First-principles data

Compound & Space group & Functional & Result \\
\hline
Ba2ScInSe5 (barium scandium indium selenide) & Cmc2_1, orthorhombic & r2SCAN+rVV10 & electric field gradient (EFG) Vzz at scandium nuclei 1.23 ×10²¹ V/m²; asymmetry parameter of the electric field gradient at Sc 0.13; absolute value of the nuclear quadrupole coupling constant of scandium 6.55 MHz; highest-frequency Sc NQR line 1.40 MHz; electric field gradient (EFG) Vzz at indium nuclei 10.0 ×10²¹ V/m²; asymmetry parameter of the electric field gradient at In 0.81 \\
Au3InGe (gold indium germanide) & P2_1/m, monoclinic & r²SCAN & electric field gradient (EFG) Vzz at indium nuclei -7.87 ×10²¹ V/m²; asymmetry parameter of the electric field gradient at In 0.61; absolute value of the nuclear quadrupole coupling constant of indium 147 MHz; highest-frequency In NQR line 23.7 MHz; electric field gradient (EFG) Vzz at germanium nuclei 12.7 ×10²¹ V/m²; asymmetry parameter of the electric field gradient at Ge 0.73 \\
intermetallic Y8CuAg2 & C2/m, monoclinic & r²SCAN & electric field gradient (EFG) Vzz at copper nuclei 1.18 ×10²¹ V/m²; asymmetry parameter of the electric field gradient at Cu 0.07; absolute value of the nuclear quadrupole coupling constant of copper 6.28 MHz; highest-frequency Cu NQR line 3.14 MHz; electric field gradient (EFG) Vzz at silver nuclei -9.90 ×10²¹ V/m²; asymmetry parameter of the electric field gradient at Ag 0.60 \\
Y2Ir3Pd2B4 & Fmmm & r²SCAN & electric field gradient (EFG) Vzz at yttrium nuclei 7.23 ×10²¹ V/m²; asymmetry parameter of the electric field gradient at Y 0.04; electric field gradient (EFG) Vzz at palladium nuclei 4.17 ×10²¹ V/m²; asymmetry parameter of the electric field gradient at Pd 0.51; absolute value of the nuclear quadrupole coupling constant of palladium 66.5 MHz; highest-frequency Pd NQR line 19.1 MHz \\
intermetallic ScAg2Ga & P6_3/mmc, hexagonal & r²SCAN & electric field gradient (EFG) Vzz at gallium nuclei 9.68 ×10²¹ V/m²; asymmetry parameter of the electric field gradient at Ga 0.00; absolute value of the nuclear quadrupole coupling constant of gallium 40.0 MHz; highest-frequency Ga NQR line 20.0 MHz \\
intermetallic TiPt6Cu5 & Cmmm, orthorhombic & r²SCAN & electric field gradient (EFG) Vzz at titanium nuclei -2.17 ×10²¹ V/m²; asymmetry parameter of the electric field gradient at Ti 0.61; absolute value of the nuclear quadrupole coupling constant of titanium 13.0 MHz; highest-frequency Ti NQR line 2.67 MHz \\
intermetallic Ba3CaAl8 & R3m, rhombohedral & r²SCAN & electric field gradient (EFG) Vzz at calcium nuclei -0.03 ×10²¹ V/m² \\
CaHfCu10 & Pmmm & r²SCAN & electric field gradient (EFG) Vzz at calcium nuclei 2.85 ×10²¹ V/m²; asymmetry parameter of the electric field gradient at Ca 0.26; absolute value of the nuclear quadrupole coupling constant of calcium 2.82 MHz; highest-frequency Ca NQR line 0.599 MHz; electric field gradient (EFG) Vzz at hafnium nuclei 19.8 ×10²¹ V/m²; asymmetry parameter of the electric field gradient at Hf 0.32 \\
Sc6Pd5Bi & Immm & r²SCAN & electric field gradient (EFG) Vzz at bismuth nuclei -4.81 ×10²¹ V/m²; asymmetry parameter of the electric field gradient at Bi 0.79; absolute value of the nuclear quadrupole coupling constant of bismuth 49.0 MHz; highest-frequency Bi NQR line 7.75 MHz \\
Rb2Pb2O3 (rubidium lead oxide) & I2_13, cubic & r²SCAN & electric field gradient (EFG) Vzz at rubidium nuclei 1.82 ×10²¹ V/m²; asymmetry parameter of the electric field gradient at Rb 0.00; absolute value of the nuclear quadrupole coupling constant of rubidium 5.89 MHz; highest-frequency Rb NQR line 2.94 MHz; electric field gradient (EFG) Vzz at lead nuclei -29.4 ×10²¹ V/m²; asymmetry parameter of the electric field gradient at Pb 0.00 \\
Cs6PbCl8 & R-3 & r2SCAN+rVV10 & electric field gradient (EFG) Vzz at cesium nuclei 3.40 ×10²¹ V/m²; asymmetry parameter of the electric field gradient at Cs 0.54; absolute value of the nuclear quadrupole coupling constant of cesium 0.282 MHz; highest-frequency Cs NQR line 0.058 MHz; electric field gradient (EFG) Vzz at lead nuclei 2.47 ×10²¹ V/m²; asymmetry parameter of the electric field gradient at Pb 0.00 \\
intermetallic NiPdZnGa & P4mm, tetragonal & r²SCAN & electric field gradient (EFG) Vzz at gallium nuclei -0.90 ×10²¹ V/m²; asymmetry parameter of the electric field gradient at Ga 0.00; absolute value of the nuclear quadrupole coupling constant of gallium 3.73 MHz; highest-frequency Ga NQR line 1.86 MHz \\